Calculated properties

formula; symmetry; case; theory; remark; result
wurtzite GaN; P63mc; Li on Ga's site next to Si on Ga's site, charge 0, spin 1/2, about Cs symmetry, nucleus: Ga with 4 N at 1.93 to 1.95 Å, 1.94 Å from the atom with the most spin; HSE06; the isotropic part lacks core polarization; "isotropic ⁶⁹Ga hyperfine coupling a -95.3 MHz; axial ⁶⁹Ga hyperfine coupling b (A∥ = a + 2b) -0.83 MHz"
amorphous indium-gallium oxide (1:1 In:Ga); -; "O atom (bonded to 1 In and 1 Ga; to 1 In and 2 Ga without the defect; 3.29 Å from the defect) at an O vacancy holding one H (charge +1; as H on metal; the missing O was bonded to 2 In and 1 Ga; nearest metals Ga at 1.7 Å, In at 2.2 Å, In at 2.3 Å, In at 3.6 Å and In at 3.7 Å)"; HSE06 on r2SCAN geometries; "such values missed their lab check; a learned potential made the glass"; quadrupole coupling C_Q of ¹⁷O 6.15 MHz
interstitial S atom in the subsurface layers of the Al/Ru-terminated RuAl(110) slab; -; S areal density 1.3 nm⁻², energetically preferred site between 2.15 and 4.3 Å deep; rev-vdW-DF2; metastable, as a structure with a displaced host atom lies lower; "vibrational frequency of S in the fixed host (lowest of three modes) 397 cm⁻¹; vibrational frequency of S in the fixed host (middle of three modes) 414 cm⁻¹; vibrational frequency of S in the fixed host (highest of three modes) 471 cm⁻¹"
amorphous gallium-zinc oxide (1:2 Ga:Zn); -; "Zn atom (bonded to 3 O; 2.56 Å from the defect) at interstitial H (charge -1; as a hydroxyl; nearest metals Ga at 2.4 Å, Zn at 2.4 Å, Zn at 2.5 Å, Zn at 2.6 Å and Zn at 2.7 Å)"; LAK on r2SCAN geometries; "such values missed their lab check; a learned potential made the glass; metals trap two of the electrons, and in HSE06 such forms are almost never as stable as charge +1"; quadrupole coupling C_Q of ⁶⁷Zn -13.2 MHz